DFT results

When a Pd<sub>4</sub>Ni(001) slab (I4/mmm, tetragonal) (9.3 Å thick) is calculated with DFT-r2SCAN, the spin polarization near the Fermi level is -47.10 %.
When Zr<sub>3</sub>Co<sub>2</sub>Au (P4/mmm, tetragonal) is calculated with DFT-r2SCAN, the spin polarization near the Fermi level is 32.74 % and the maximum site-projected spin moment is 1.522 μB.
We ran DFT-PBEsol on a neutral manganese vacancy defect (Vac<sub>Mn</sub>) (12-fold site) in LaMn<sub>12</sub> (I4/mmm, tetragonal) (26 atoms/cell) (remark: doubtful: the cells may be in different spin or electronic states, so their differences needn't come from the stated change) and found that its spin polarization near the Fermi level is 0.70 %, its net spin magnetic moment per cell is 2.575 μB and its maximum site-projected spin moment is 1.513 μB.
We ran DFT-r2SCAN on a thin film exposing the (100) face of PdAu<sub>4</sub>In (ca. 9 Å thick, in the ordered crystal's own setting, outermost Au sites occupied by Ni) and found that its spin polarization near the Fermi level is -34.31 % and its maximum site-projected spin moment is 0.744 μB.
We ran DFT-r2SCAN on a Ni<sub>2</sub>Cu<sub>4</sub>Al(11-20) slab (R3m, rhombohedral) (3.8 Å thick) (remark: doubtful) and found that its spin polarization near the Fermi level is -35.50 %.
When a FeCo<sub>3</sub>Pd<sub>2</sub>(11-20) slab (P3m1, trigonal) (3.9 Å thick) is calculated with DFT-HSE06 (remark: doubtful), the spin polarization near the Fermi level is -23.41 %.
We ran DFT-HSE06 on the (100) surface of CoIn5 (I4/mcm) (3.5 Å film) and found that its spin polarization near the Fermi level is 56.13 % and its maximum site-projected spin moment is 1.601 μB.
When I substituting for S (5-fold site) in CrV2S4 (P-1) (1 in 16) is calculated with DFT-r2SCAN (remark: doubtful), the spin polarization near the Fermi level is -2.63 % and the maximum site-projected spin moment is 2.840 μB.
We ran r²SCAN+D3(BJ)-ATM on TaNbWVS<sub>8</sub> (Pmm2, orthorhombic) (remark: doubtful) and found that its spin polarization near the Fermi level is -20.94 %.
When Cr substituting for Au in delta-AuSn (P63/mmc) (1 in 16) is calculated with optB88-vdW, the spin polarization near the Fermi level is -3.69 % and the maximum site-projected spin moment is 3.745 μB.
We ran optB88-vdW on Ce6CoSn2 (P-62m) (remark: doubtful) and found that its spin polarization near the Fermi level is 10.14 % and its maximum site-projected spin moment is 0.229 μB.
When an iron-on-cobalt substitution (Fe<sub>Co</sub>) in Ru<sub>2</sub>CoAl<sub>3</sub> (I4/mmm, tetragonal) (25% Fe-doped) is calculated with DFT-PBEsol, the spin polarization near the Fermi level is -17.20 %, the net spin magnetic moment per cell is 2.171 μB and the maximum site-projected spin moment is 1.669 μB.
When a neutral antimony vacancy defect (Vac<sub>Sb</sub>) in CoNi<sub>2</sub>InSb (P-6m2, hexagonal) (30 atoms/cell) is calculated with DFT-r2SCAN, the spin polarization near the Fermi level is -28.57 %, the net spin magnetic moment per cell is 9.218 μB and the maximum site-projected spin moment is 2.032 μB.
When a Fe<sub>2</sub>CoNi<sub>3</sub>(010) slab (Cmmm, orthorhombic) (10.4 Å thick) is calculated with r²SCAN+rVV10 (remark: doubtful), the spin polarization near the Fermi level is -56.88 %.
We ran DFT-PBEsol on a titanium-on-calcium substitution (Ti<sub>Ca</sub>) (next to 12 Au and 2 Ca) in Ca<sub>2</sub>Au<sub>3</sub>Bi (P6/mmm, hexagonal) (site fraction 1/12) and found that its spin polarization near the Fermi level is 5.29 % and its maximum site-projected spin moment is 0.512 μB.
We ran DFT-r2SCAN on a neutral copper interstitial (Cu<sub>i</sub>) in CsMnVCl<sub>6</sub> (P312, trigonal) (27 atoms/cell) and found that its spin polarization near the Fermi level is 85.65 %, its net spin magnetic moment per cell is 22 μB and its maximum site-projected spin moment is 4.545 μB.
When the (001) surface of MgFe4Sn6 (I-42m) (9.5 Å film) is calculated with r²SCAN+rVV10 (remark: doubtful), the spin polarization near the Fermi level is -41.76 %.
We ran DFT-r2SCAN on an iron-on-titanium substitution (Fe<sub>Ti</sub>) in titanium monosulfide (TiS) (P6<sub>3</sub>/mmc, hexagonal) (site fraction 1/18) and found that its spin polarization near the Fermi level is -1.38 % and its maximum site-projected spin moment is 2.931 μB.
When Ti<sub>2</sub>IrCo<sub>2</sub>NiAl<sub>2</sub> (P-4m2, tetragonal) is calculated with N12, the spin polarization near the Fermi level is 10.07 % and the maximum site-projected spin moment is 0.747 μB.
When a neutral selenium vacancy defect (Va<sub>Se</sub>) (next to 2 Hf and 1 Ti) in a sheet of HfTiVSe<sub>6</sub> (27 atoms/cell) is calculated with DFT-HSE06, the spin polarization near the Fermi level is 54.38 %, the net spin magnetic moment per cell is 5.002 μB and the maximum site-projected spin moment is 1.928 μB.
When TaCo<sub>2</sub>Al (Fm-3m, cubic) is calculated with DFT-HSE06 (remark: doubtful), the spin polarization near the Fermi level is 54.28 %.
When VSe<sub>5</sub> (Cmcm, orthorhombic) is calculated with r²SCAN+rVV10, the spin polarization near the Fermi level is 42.46 % and the maximum site-projected spin moment is 1.283 μB.
When Fe<sub>2</sub>GaSi (P4/mmm, tetragonal) is calculated with r²SCAN+rVV10 (remark: doubtful), the spin polarization near the Fermi level is -18.62 %.
We ran DFT-PBEsol on Ni substituting for Pt (site 4 of 5) in RuPt12Pd3 (P4/mmm) (1 in 24) and found that its spin polarization near the Fermi level is -1.44 %.
We ran DFT-HSE06 on a MnRh<sub>6</sub>Al<sub>5</sub>(010) slab (Cmmm, orthorhombic) (6.3 Å thick) (remark: doubtful) and found that its spin polarization near the Fermi level is 18.50 %.
We ran rVV10 on ZrTaNbMoS<sub>8</sub> (Pmm2, orthorhombic) and found that its spin polarization near the Fermi level is 12.78 %, its VRH shear modulus G is 23.05 GPa, its E<sub>Hill</sub> is 59.97 GPa, its max. Γ phonon freq. (computed cell) is 376.0 cm^-1, its maximum site-projected spin moment is 0.410 μB and its mixing enthalpy with respect to Pmm2 ZrTa<sub>2</sub>MoS<sub>8</sub> and Pmm2 ZrNb<sub>2</sub>MoS<sub>8</sub> is 1.854 meV/atom.
We ran PBEsol+U on CrSnO<sub>2</sub> (P6<sub>3</sub>/mmc, hexagonal) and found that its spin polarization near the Fermi level is 5.44 % and its maximum site-projected spin moment is 3.051 μB.
When the (001) surface of FePt3Ga (C2/c) (6.6 Å film) is calculated with DFT-HSE06 (remark: doubtful), the spin polarization near the Fermi level is 26.08 %.
We ran DFT-r2SCAN on a NpAsS(100) slab (P4/nmm, tetragonal) (7.6 Å thick) and found that its spin polarization near the Fermi level is 91.49 % and its maximum site-projected spin moment is 3.969 μB.
We ran DFT-HSE06 on MgCrO<sub>3</sub> (R-3, rhombohedral) and found that its spin polarization near the Fermi level is 100 %.
When a tellurium-on-sulfur substitution (Te<sub>S</sub>) (next to 1 Cu and 3 Ti) in Cu<sub>2</sub>Ti<sub>3</sub>CrS<sub>8</sub> (R-3m, rhombohedral) (site fraction 1/16) is calculated with DFT-PBEsol (remark: not the ground state; doubtful), the spin polarization near the Fermi level is -3.81 % and the net spin magnetic moment per cell is 5.325 μB.
When a magnesium-on-indium substitution (Mg<sub>In</sub>) in U<sub>2</sub>Ni<sub>2</sub>In (P4/mbm, tetragonal) (site fraction 1/6) is calculated with BEEF-vdW (remark: doubtful: the average over energy may be far from the value at the Fermi level itself, and can even change the other way), the spin polarization near the Fermi level is 59.83 %.